TiMg$_2$SiN$_4$ (#26) was studied in DFT-r2SCAN, where its m$_e$* equals 3.18 m₀.

Within DFT-r2SCAN, Sn$_2$LaKO$_6$ (#123) (uniaxial strain ∥ [100]: -1.2%) is found to have a theoretical band-gap energy of 2.34 eV.

ordered Al$_{0.25}$In$_{0.75}$P$_{0.25}$Sb$_{0.625}$As$_{0.125}$ (#8) was studied in PET-OMAD-S (machine-learned potential), where its G$_{Hill}$ equals 22.65 GPa, its isotropic Young's modulus in the Voigt–Reuss–Hill (VRH) scheme equals 58.94 GPa, its Poisson's ratio (Voigt–Reuss–Hill average) equals 0.301, its empirically estimated Vickers hardness equals 3.420 GPa, its longitudinal sound speed in the polycrystalline material equals 3.920 km s⁻¹ and its transverse sound velocity v$_t$ of the polycrystalline aggregate equals 2.091 km s⁻¹.

CdBe4S3Te2 (Imm2) (+2.25% shear strain between [001] and [100]) was studied in DFT-PBEsol, where its theoretical band-gap energy equals 0.72 eV.

Ru$_7$Rh (#225) was studied in DFT-PBEsol, where its density of electronic states g(E) within roughly 0.2 eV on either side of the Fermi level equals 0.996 states/eV per atom.

Within SevenNet-l3i5 (machine-learned potential), Ni$_4$Rh$_3$PdAs$_2$P$_2$ (#1) is found to have an energy per atom referenced to the I4mm atomic arrangement of -16.65 meV per atom.

monoclinic Pb3STeSe (C2/m) ((100) biaxial strain, ε = +1.2%) was studied in r2SCAN+rVV10 (remark: doubtful), where its hole effective mass (harmonic mean over directions) equals 0.140 m₀.

Within DFT-PBEsol, Sr2CoZnO2Te2 (P3m1) is found to have an E$_f$ of -1.46 eV atom⁻¹.

InLiO$_2$ (#166) was studied in DFT (LDA), where its m$_e$* equals 0.32 m₀.

Cd$_3$Ag$_3$Mg$_2$ (#187) (+1.6% strain along the [1-100] axis, no transverse cell relaxation) was studied in DFT-PBEsol, where its density of electronic states g(E) within roughly 0.2 eV on either side of the Fermi level equals 0.305 states/eV per atom, its energy difference ΔE with respect to the unstrained lattice equals 1.497 meV per atom and its tension-positive uniaxial stress equals 1.828 GPa.

C2H8IN (C2/m) was studied in HSE06+D3(BJ), where its m$_e$* equals 0.77 m₀.

MnAg$_3$Sc$_3$Se$_8$ (#166) was studied in DFT (LDA), where its density of electronic states g(E) within roughly 0.4 eV on either side of the Fermi level equals 0.270 states/eV per atom, its near-E$_F$ spin polarization equals 5.95 % and its maximum site-projected spin moment equals 3.042 Bohr magnetons.

NiZr$_3$O (#63) (-2% biaxial strain parallel to (001)) was studied in DFT-r2SCAN, where its length of lattice vector a equals 3.269 Å, its unit-cell parameter b equals 10.73 Å, its unit-cell parameter c equals 8.921 Å, its theoretical density equals 7.398 g/cc, its average distance from each atom to its closest neighbor equals 2.342 Å and its minimum first-shell distance around Zr equals 2.251 Å.

Within TASK, PbS$_2$O$_8$ (#12) is found to have a strong optical absorption onset E$_{onset}$ at 10 μm⁻¹ of 2.262 eV, a reflectance at 589 nm of 18.78 %, a real part of the complex refractive index at 589 nm of 2.514, an imaginary refractive index (589 nm) of 0.180, a real part of the complex refractive index at 193 nm of 1.383 and an imaginary refractive index (193 nm) of 0.560.

Ni$_3$Pt$_5$Fe$_2$ (#12) was studied in EAM (force field) (remark: without LO-TO splitting), where its highest-frequency Γ mode without LO–TO splitting equals 247 1/cm.

Within r2SCAN+D3(BJ), Li$_2$TeF$_6$ (#162) (P-31m ordering, 33% unlike pairs) (remark: doubtful: it includes the strain energy of another functional's geometry) is found to have a total energy with respect to the P-31m configuration with 67% unlike-atom pairs of 474.0 meV per atom.

Within DFT (LDA), Ag$_2$B (#194) is found to have a density of electronic states g(E) within roughly 0.2 eV on either side of the Fermi level of 0.339 states/eV per atom.

ordered AlP$_{0.5}$As$_{0.5}$ (#31) (uniaxial strain ∥ [010]: +2.4%) was studied in DFT-PBEsol (remark: without LO-TO splitting), where its highest-frequency Γ mode without LO–TO splitting equals 432 1/cm.

In$_2$Ag$_3$Cu$_3$ (#166) (under biaxial strain of +3% in the (10-10) plane, other dimensions fixed) was studied in DFT-PBEsol, where its direction-averaged in-plane stress σ$_{ip}$ (positive for tension) equals 6.170 GPa.

Ag2ZnSiSe2Te2 (C2) was studied in DFT-HSE06, where its theoretical band-gap energy equals 1.23 eV.

Within DFT-PBEsol, CdAgCuGeSe$_2$Te$_2$ (#1) (uniaxial strain ∥ [010]: +1%) is found to have an energy difference ΔE with respect to the unstrained lattice of 0.232 meV per atom and a tension-positive uniaxial stress of 0.300 GPa.

Pd$_3$Au$_4$FeMn (#2) (P-1 ordering, 67% unlike pairs) was studied in DFT-r2SCAN, where its V/N equals 15.8 A^3/atom.

Within DFT-r2SCAN, Mn$_2$Li$_{14}$O$_9$ (#147) is found to have a magnetic moment per atom of 0.40 μB per atom.

Co2AgNi (P4/mmm) was studied in MACE-MPA-0 (machine-learned potential), where its min. optical phonon freq. at Γ (imag. as negative) equals 72.72 1/cm.

ordered GaAlTe$_{2.5}$Se$_{0.5}$ (#1) was studied in DFT-r2SCAN, where its V/N equals 31.0 A^3/atom.

PbGeAs$_2$ (#122) (under 2 GPa pressure) was studied in DFT-r2SCAN, where its length of lattice vector a equals 6.994 Å, its unit-cell parameter c equals 8.248 Å, its theoretical density equals 7.073 g/cc, its average distance from each atom to its closest neighbor equals 2.556 Å, its minimum first-shell distance around Ge equals 2.410 Å and its longest Ge–neighbour distance in the first coordination sphere equals 2.410 Å.

ordered Cd$_2$SnS$_{0.5}$Te$_{2.5}$ (#156) was studied in DFT-HSE06, where its theoretical band-gap energy equals 0.00 eV.

InNiLa$_2$Mg (#123) ([110]–[001] shear strain: +3%) was studied in DFT-PBEsol, where its density of electronic states g(E) within roughly 0.2 eV on either side of the Fermi level equals 0.833 states/eV per atom, its energy difference ΔE with respect to the unstrained lattice equals 1.684 meV per atom and its σ$_{shear}$ equals 0.662 GPa.

VS$_2$ (#205) (parallel (FM) spin order) was studied in DFT-PBEsol, where its maximum site-projected spin moment equals 2.372 Bohr magnetons.

CuMn$_4$C$_2$As (#187) (in the unit cell of Mn$_4$AuC$_2$As) was studied in DFT-r2SCAN, where its bulk modulus K equals 98 GPa.

Within PET-MAD-S 1.6 (machine-learned potential), NbTa5Mo6 (Immm) (at 6 GPa) is found to have a V/N of 16.2 A^3/atom.

LuCo2Ni (P4/mmm) was studied in mTASK, where its magnetic moment per atom equals 0.66 μB per atom.